At the PBE level, a 2D form of tantalum disulphide (TaS2) (on the lattice of TaSe2) shows a work function Φ of 5.1 eV.
According to PW91, a 2D form of MoS4V (-0.8% uniaxial strain in its plane, at right angles to a shortest lattice vector) has a work function Φ of 5.9 eV.